We ran DFT-PBEsol on the band of the torsion of OH bonded to Si (one mode per cell) at the reacting site after the step O-HfBr3* + NH3 → O-HfBr2(NH2)* + HBr (earlier: HfBr4 binds at O-H and loses Br as HBr) on Q³ α-cristobalite SiO2(101) surface (4.9 SiOH nm⁻²) (computational cell 1.6 nm² in area) (remark: not checked against measurements; another conformer than in r2SCAN+rVV10; the product may have lower forms; rough, from few k-points) and found that its infrared intensity per cell, sum of the two in-plane polarizations is 130 km/mol.